DFT results

When B2Mg2Rh5Zn in #127 is calculated with r2SCAN, the incompressibility is 191 GPa. When ScNiAs in F-43m is calculated with r2SCAN, the incompressibility is 127 GPa. We ran r2SCAN on O6Pb2ReTi in #12 and found that its incompressibility is 197 GPa. When Se6SnTi2 in #162 is calculated with r2SCAN+rVV10, the incompressibility is 34 GPa.